At the LDA level, arsenic in P4₂/mnm shows a computed band gap of 0.00 eV. Experimentally, As (grey amorphous) has a band gap of 1.2 eV (300 K). At the MVS level, MnSb4 in Fmmm shows a computed band gap of 0.00 eV. At the r²SCANh level, C₁₂H₈AuN₅O₃ in C2 (biaxially strained by -0.75% in the (001) plane) shows a computed band gap of 2.24 eV. At the B1WC level, Ag₃CuY₄Te₈ in P4̄ shows a computed band gap of 2.35 eV. According to PBEsol, InGa5Al2As8 in C2 (at 4.5 GPa) has a computed band gap of 0.90 eV. At the AM05 level, FeRu4In5 in P4/mmm shows a computed band gap of 0.00 eV. At the r²SCAN level, vanadium monosulfide in P6₃mc (↑↓↑↓ spin order) shows a computed band gap of 0.00 eV. According to GAM, MoCo₇ in Pmmm has a computed band gap of 0.00 eV. According to HSE06, PbCd2SeTe2 in Cm has a computed band gap of 1.93 eV. According to LDA, carbon dioxide in P4₂/mnm (at 1 gigapascals) has a computed band gap of 6.92 eV. According to HSE06+D3, BClBrI in P21/m (-0.5% biaxial strain in the (010) plane) has a computed band gap of 4.52 eV. At the HSE06 level, ordered Hg₀.₅Zn₀.₅Se in Cm (+1.5% [112̄0] uniaxial strain) shows a computed band gap of 0.71 eV. At the evGW@r²SCAN level, NiAg₂Mn₂O₆ in R3 (at 2 gigapascals) shows a computed band gap of 3.37 eV. At the HSE06 level, Ru2Al3 in I4/mmm shows a computed band gap of 0.00 eV. According to mBEEF, NbSn4S8Se2 in P3m1 has a computed band gap of 0.00 eV. According to GLLB-SC, β-Li3N in P63/mmc has a computed band gap of 3.49 eV. When Li3N (P6/mmm) is measured, the band gap is 2.2 eV (300 K). At the revPBE0 level, C10F8 in P21/c (at 0.5 GPa) shows a computed band gap of 4.73 eV. At the HSE06+D3 level, Ga₃AlTeSe₃ in P3m1 (biaxially strained by +0.5% in the (0001) plane) shows a computed band gap of 1.32 eV. At the HSE06 level, IrTeBr in P3m1 shows a computed band gap of 2.01 eV. According to DD-RSH-CAM, Sc2BiSbS6 in Cm has a computed band gap of 1.96 eV. At the LAK level, Sn₂MgO₃ in Pmn2₁ (biaxially strained by -1% in the (001) plane) shows a computed band gap of 1.61 eV. At the GW (G₀W₀@r²SCAN) level, zinc aluminate spinel ((111) biaxial strain, ε∥ = +3.6%, ε⊥ = 0) shows a computed band gap of 5.97 eV. According to MGGAC, Au₇In₂Ga₂ in C2/m (biaxially strained by -1.5% in the (001) plane) has a computed band gap of 0.00 eV. At the HSE06 level, Ta₄Fe₂NiPtSn₄ in I4̄ shows a computed band gap of 0.91 eV.